First-principles data

| Formula | Space group | Functional | Result |
|---|---|---|---|
| BaSr2Sc2O6 | I4/mmm | DFT (r2SCAN) | distance to the next valence band 0.01 eV |
| BiNb6S8 | P-3, #147 | hybrid DFT (HSE06) | calculated band gap 0.0 eV |
| MgPt2Sn2 | Pmmn, #59 | DFT (r2SCAN) | states at the Fermi level 0.29 per eV per atom |
| Y4CSe3 | Cmmm | DFT (r2SCAN) | resistivity times mean free path along worst axis 30.9 ×10⁻¹⁶ Ω m² |